Simulation summary

Task: estimate the optB88-vdW//rev-vdW-DF2 result for CH3CHNCH3 adsorbed on Al/Cu-terminated η2-CuAl(001) (axes b < c < a) (remark: the same calculation in rev-vdW-DF2 missed its lab check on binding energies).
Answer: adsorption free energy in the harmonic approximation at 200 °C and 10 Pa -0.55 eV, adsorption free energy in the harmonic approximation at 300 °C and 10 Pa -0.26 eV and adsorption free energy in the harmonic approximation at 400 °C and 10 Pa 0.02 eV

Q: What does RPBE//rev-vdW-DF2 give for Al(N(CH3)2)2(acac) adsorbed on Al-terminated Ni2Al3(10-11) (acac: acetylacetonate) (remark: the same calculation in rev-vdW-DF2 missed its lab check on binding energies)?
A: The adsorption free energy in the harmonic approximation at 200 °C and 10 Pa is 0.53 eV, the adsorption free energy in the harmonic approximation at 300 °C and 10 Pa is 0.89 eV and the adsorption free energy in the harmonic approximation at 400 °C and 10 Pa is 1.25 eV.